PBE gives Nb2CN in P4/mmm an energy relative to the P4/nmm ordering of -0.682 meV/atom.
LDA (VWN) gives HfCoNiSi2 in P42/mmc (remark: doubtful: it includes the strain energy of another functional's geometry) an energy relative to the P4/nmm ordering of 21.54 meV/atom.
LDA predicts that orthorhombic SnGeO₂ in Imma (remark: doubtful: it includes the strain energy of another functional's geometry) has an energy relative to the P4/nmm ordering of -2.079 meV/atom.